| Crystal | Symmetry | Case | Functional | Remark | Result |
|---|---|---|---|---|---|
| α-quartz SiO2 | - | Nb dopant on a Si site, charge 0, spin 1/2, about C2 symmetry, nucleus: Si with 4 O at 1.60 to 1.62 Å, 3.22 Å from the atom with the most spin, mean of 2 alike | r2SCAN on HSE06 geometries | - | Voronoi spin population of the atom 0.002 electrons |
| S in place of Si at the MoSi2(110) (tetragonal) / TiN(111) (N-terminated) coincidence interface | - | substituting for Si 1.8 Å from the interface plane, one solute atom per 0.71 nm², matched at 4:9 surface cells, rotated by 0.1°, TiN strained by 0.9% and 0.6% | r²SCAN | not checked against measurements; an idealized interface, with no sites tried inside the TiN | segregation energy E_seg (zero: solute substituting in bulk MoSi2, negative: bound) -0.80 eV |
| gaseous MoHCl | - | name: chlorohydridomolybdenum | ωB97X-D3(BJ) | - | net Hirshfeld charge on the Mo atom 0.43 e; net Hirshfeld charge on the H atom -0.16 e; net Hirshfeld charge on the Cl atom -0.27 e; spin population (Hirshfeld) of the molybdenum atom 3.85; spin population (Hirshfeld) of the hydrogen atom 0.01; spin population (Hirshfeld) of the chlorine atom 0.14 |
| random bcc Mo0.75Nb0.25 alloy | - | - | r²SCAN | - | average net atomic charge of Mo from Bader analysis -0.18 e; average net atomic charge of Nb from Bader analysis 0.54 e |
| YAl3N4 | Cm | Ni dopant on an Al site, an ordered alloy, on the 2a site with 4 N neighbours at a mean 1.96 Å, in the growth that favours it most, with chemical potentials relative to the elements of 0 eV for Ni and -2.23 eV for Al | r2SCAN with HSE06 band edges | the host itself is unstable; the chemical potentials are unsure; an unsure finite-size correction; not checked against measurements | E_form at the VBM (q = +5) 0.94 eV; E_form at the VBM (q = +4) 0.13 eV; E_form at the VBM (q = -3) 10.67 eV |
| LaAl | Cmcm | r2SCAN structure, axes c < b < a | r2SCAN + Boltzmann transport with a constant mean free path | this method missed its lab check; the bands' parts of the mean Hall coefficient nearly cancel, so unequal scattering could change even its sign; so anisotropic that a polycrystal's value can lie far from the mean | Hall carrier density at 295 K from the absolute value of the average Hall coefficient 1.54 ×10²² cm⁻³; carrier Hall mobility normalised to a mean free path of 1 nm at 295 K 1.15 cm²/(V s) |
| clean Cu(111) surface | - | dichlorobis(cyclopentadienyl)hafnium adsorbed, 0.88 nm² cell, gas at 10 Pa | transition-state theory on optB88-vdW//r2SCAN+rVV10 | not checked against measurements | log10 of the fractional coverage of physisorbed or chemisorbed intact molecules in equilibrium with the gas at 250 °C, not counting reactions -5.0 |
| reaction Ru(tmm)(CO)2* → Ru(tmm)(CO)* + CO* on Ru(10-11) | - | tmm: trimethylenemethane | RPBE//rev-vdW-DF2 | this method puts whole depositions too far uphill | energy change of the surface reaction, each species adsorbed on its own -0.53 eV |
| polar o-phase (Pca21) Hf0.5Zr0.5O2 (001) film with 6 layers of metal ions and vacuum on both sides | - | polar axis c, Hf and Zr in alternate planes, at -1.5% biaxial strain, bare, faces named by its polarization as cut | one-shot HSE06 on r2SCAN+rVV10 orbitals and geometries | not checked against measurements; the film left that phase as it relaxed, and what it became depends on the search; the k-mesh can miss a band edge | ionization potential of the positively poled surface 8.24 eV; ionisation potential at the negatively polarised face 8.24 eV; electron affinity of the positive polar surface 2.82 eV; EA of the negatively polarized surface 2.82 eV; computed E_gap (counting any surface states) 5.42 eV |
| acid-promoted hydrolysis of the Ge–N linkage in Ge(OH)3-NHGe(OH)3, a molecular model of surface-oxidised germanium nitride, by H3O⁺ in the aqueous phase | - | 3 further explicit waters, etchant at 1 mol/L, associative path | r2SCAN-D4/SMD//B3LYP-D4 | this method missed its lab check | Gibbs free energy of the reactant complex relative to the separated reactants at 25 °C 8.0 kJ mol⁻¹; activation free energy from the separated reactants to the first transition state (Ge–O bond formation) at 25 °C 20.7 kJ mol⁻¹; ΔG of the adduct intermediate with respect to the separate reactants at 25 °C 2.0 kJ mol⁻¹; G_rel of transition state 2 (H transfer and Ge–N bond rupture, 25 °C, zero at the isolated reactants) 27.3 kJ mol⁻¹; ΔG(separated reactants → product complex) at 25 °C -30.2 kJ mol⁻¹ |
| amorphous In2O3 | - | O atom (neighbours In at 1.99 Å (which has 5 O), In at 2.06 Å (6 O), In at 2.11 Å (6 O)), defect-free, quenched sample 3, 1 eV broadening, energy scale calibrated to ZnO's measured peak | LAK with a full core hole on r2SCAN geometries | not checked against measurements; a learned potential made the glass | X-ray absorption cross-section σ at O K-edge peak 1 of 4 0.91 Mb; peak absorption cross section at the oxygen K edge (2nd peak out of 4) 0.71 Mb; σ_abs at the 3rd of 4 O K-edge peaks 0.81 Mb; O K-edge XAS peak cross-section (peak 4 of 4) 0.38 Mb |
| Ta4N5 | I4/m | cobalt impurity atoms dissolved, rich limits set by the pure elements or spontaneous vacancies, ignoring other compounds | r²SCAN | not checked against measurements; this route is in doubt | activation energy for interstitial diffusion at equilibrium under Ta-rich conditions, referenced to the most stable site 5.21 eV; activation energy for interstitial diffusion at equilibrium under N-rich conditions, referenced to the most stable site 5.95 eV |